[HSE06 ΔSCF on r²SCAN geometries] amorphous InGaZnO4, In atom (with a share of the trapped electrons; neighbours O at 2.10, 2.18 and 2.29 Å; nearest metal Ga at 2.64 Å; 1.36 Å from the defect) at an O vacancy (charge 0; the missing O was bonded to 1 In, 1 Ga and 1 Zn; nearest metals In at 1.4 Å, Ga at 1.6 Å, Zn at 2.3 Å, Zn at 2.8 Å and Zn at 3.0 Å) (remark: not checked against measurements; a learned potential made the glass): ΔEB(In 3d) with respect to the pristine-film In average = 0.12 eV